Computed values

At the r2SCAN+D4 level, CsTlCu2Br3Cl (space group P1) (-2.4% biaxial strain in the (001) plane) shows a mean electronic relative permittivity of 3.484 and a long-wavelength refractive index (mean over directions) of 1.867. At the r2SCAN level, O4 P1 Ta1 (space group Amm2, orthorhombic) shows a mean electronic relative permittivity of 3.776 and a long-wavelength refractive index (mean over directions) of 1.943.